DFT results

HSE06 hybrid DFT run on silver tetrathioarsenate (space group Pmn21, No. 31), S-site N (N_{S}), at (0, 0.1, 0.61), Wyckoff 2a finished: transition level above valence band (+1/0) = 0.08 eV, transition level below conduction band (+1/0) = 1.48 eV, transition level above valence band (0/-1) = 0.52 eV, transition level below conduction band (0/-1) = 1.04 eV
r2SCAN with HSE06 band edges run on CuAl3P2Se2 (space group P-4m2), Co on Cu's site (remark: further charges may be stable) finished: transition level above valence band (+1/0) = 1.05 eV, transition level below conduction band (+1/0) = 0.85 eV
r2SCAN with HSE06 band edges run on K2NiF4-type Sr2HfO4, Sr vacancy (V_{Sr}) (remark: further charges may be stable; The perfect crystal gains by a distortion that a defect or a carrier set off in another calculation, so it is probably unstable at 0 K, and these numbers are for the undistorted form) finished: transition level above valence band (+2/0) = 0.27 eV, transition level below conduction band (+2/0) = 5.00 eV, transition level above valence band (0/-1) = 0.99 eV, transition level below conduction band (0/-1) = 4.28 eV, transition level above valence band (-1/-2) = 1.14 eV, transition level below conduction band (-1/-2) = 4.12 eV
PBE0 run on HfSiO4 (space group I41/amd), P on Si's site next to interstitial H (remark: some electrons of P_Si–H_i(-4) may be the host's own) finished: transition level above valence band (-2/-4) = 7.02 eV
HSE06 hybrid DFT run on Ga5As3Se3 (space group Pmm2, No. 25), Se antisite on the As site (Se_{As}), at (x, y, z) = (0, 0.17, 0.76), Wyckoff 2g finished: transition level above valence band (+1/0) = 1.46 eV, transition level below conduction band (+1/0) = 0.01 eV
PBE0 run on monoclinic hafnium dioxide (space group P21/c, No. 14), O-site F next to O-site C (F_{O}–C_{O}) (remark: C_O–F_O(+5) may not be converged) finished: transition level above valence band (+5/+4) = 2.55 eV
r2SCAN meta-GGA run on sinoite (disilicon dinitride oxide), N vacancy next to N-site C (V_{N}–C_{N}) (remark: C_N–v_N can rearrange into a lower defect) finished: transition level above valence band (+3/+2) = -0.26 eV, transition level above valence band (-1/-2) = 3.89 eV
HSE06 hybrid DFT run on Li2Ba2SbAs (space group P-6m2, No. 187), As vacancy (V_{As}) finished: transition level above valence band (+2/+1) = 0.47 eV, transition level below conduction band (+2/+1) = 0.87 eV, transition level above valence band (+1/0) = 1.33 eV, transition level below conduction band (+1/0) = 0.01 eV
r2SCAN meta-GGA run on zinc-blende ZnTe, Te vacancy next to Te-site N (V_{Te}–N_{Te}) (remark: the host may rearrange around N_Te–v_Te(-1); N_Te–v_Te can rearrange into a lower defect) finished: transition level above valence band (+1/-1) = 1.00 eV
DD-RSH-CAM run on MgCd2Te3 (space group Cc, No. 9), Te vacancy (V_{Te}), at (0.37, 0.08, 0.12), Wyckoff 4a (remark: further charges may be stable) finished: transition level above valence band (+2/0) = 1.40 eV, transition level below conduction band (+2/0) = 1.24 eV, transition level above valence band (0/-2) = 2.24 eV, transition level below conduction band (0/-2) = 0.39 eV
HSE06 hybrid DFT run on Mg5ZnO6 (space group C2/m), Co on Mg's site, site 2a at 0 0 0 (remark: further charges may be stable) finished: transition level above valence band (+2/+1) = 0.18 eV, transition level below conduction band (+2/+1) = 5.32 eV, transition level above valence band (+1/0) = 1.52 eV, transition level below conduction band (+1/0) = 3.98 eV, transition level above valence band (0/-1) = 4.69 eV, transition level below conduction band (0/-1) = 0.82 eV
r2SCAN+rVV10 with HSE06 band edges run on tetragonal bismuthyl chloride, Cl-site Se (Se_{Cl}) finished: transition level above valence band (+3/+2) = 0.56 eV, transition level below conduction band (+3/+2) = 3.02 eV, transition level above valence band (+2/+1) = 0.77 eV, transition level below conduction band (+2/+1) = 2.81 eV, transition level above valence band (+1/0) = 1.17 eV, transition level below conduction band (+1/0) = 2.41 eV
HSE06 hybrid DFT run on rock-salt calcia, O-site N (N_{O}) finished: transition level above valence band (+1/0) = 1.00 eV, transition level below conduction band (+1/0) = 4.31 eV, transition level above valence band (0/-1) = 2.48 eV, transition level below conduction band (0/-1) = 2.83 eV
r2SCAN meta-GGA run on cubic diamond (carbon), substitutional O next to substitutional Al (O_{C}–Al_{C}) (remark: Al_C–O_C(-3) may not be converged; at or just beyond a band edge in HSE06) finished: transition level above valence band (-2/-3) = 4.82 eV
HSE06 hybrid DFT run on Mg2P2Se6 (space group R-3, No. 148), H interstitial (H_{i}) finished: transition level above valence band (+1/-1) = 1.39 eV, transition level below conduction band (+1/-1) = 1.62 eV
r2SCAN meta-GGA run on h-BN (space group P63/mmc), C on B's site next to Mg on B's site finished: transition level above valence band (+1/0) = 0.74 eV
HSE06 hybrid DFT run on macedonite (lead titanium oxide), Pb-site Tl (Tl_{Pb}) finished: transition level above valence band (+1/-1) = 0.73 eV, transition level below conduction band (+1/-1) = 2.39 eV
HSE06 hybrid DFT run on kesterite Ag2ZnGeSe4, substitutional Tm on the Ag site, site 2c at 0 0.5 0.25 (remark: further charges may be stable; 4f levels left out) finished: transition level above valence band (+2/0) = 1.18 eV, transition level below conduction band (+2/0) = 0.08 eV
HSE06 hybrid DFT run on alpha-quartz silicon dioxide (space group P3221, No. 154), Na interstitial next to Si-site Mg (Na_{i}–Mg_{Si}) (remark: the host may rearrange around Mg_Si–Na_i(+2); the host may rearrange around Mg_Si–Na_i(+1)) finished: transition level above valence band (+2/+1) = 0.36 eV, transition level below conduction band (+2/+1) = 7.42 eV
r2SCAN with HSE06 band edges run on Cd2ZnO3 (space group Imm2), interstitial Zn (remark: further charges may be stable) finished: transition level above valence band (+2/+1) = 1.22 eV, transition level below conduction band (+2/+1) = 0.04 eV, transition level above valence band (+1/0) = 1.25 eV, transition level below conduction band (+1/0) = 0.01 eV
HSE06 hybrid DFT run on chalcopyrite CuAlS2 (space group I-42d), N on S's site finished: transition level above valence band (0/-1) = 0.65 eV, transition level below conduction band (0/-1) = 2.51 eV
r2SCAN+rVV10 with HSE06 band edges run on CsNaTe (space group P4/nmm, No. 129), Te vacancy (V_{Te}) (remark: further charges may be stable) finished: transition level above valence band (+2/+1) = 1.03 eV, transition level below conduction band (+2/+1) = 1.87 eV, transition level above valence band (+1/0) = 2.12 eV, transition level below conduction band (+1/0) = 0.78 eV
r2SCAN meta-GGA run on cubic cadmium(II) telluride, Te-site As next to Cd-site Ag (As_{Te}–Ag_{Cd}) (remark: the host may rearrange around Ag_Cd–As_Te(0)) finished: transition level above valence band (+2/0) = -0.10 eV, transition level above valence band (0/-1) = 0.16 eV
HSE06 hybrid DFT run on SrCa2O3 (space group P-3m1, No. 164), Ca vacancy (V_{Ca}) (remark: further charges may be stable) finished: transition level above valence band (+1/-1) = 0.53 eV, transition level below conduction band (+1/-1) = 4.48 eV, transition level above valence band (-1/-2) = 0.91 eV, transition level below conduction band (-1/-2) = 4.09 eV